Calculated properties

Within RPBE, Nb diffusion along the (11-22)[1-100] symmetric tilt grain boundary in hcp Ru (remark: the same calculation in r2SCAN missed its lab check) is found to have a migration energy of the Nb–vacancy pair on Ru sites along [1-100] of 2.05 eV and a migration energy of the Nb–vacancy pair on Ru sites along [11-2-3] of 1.53 eV.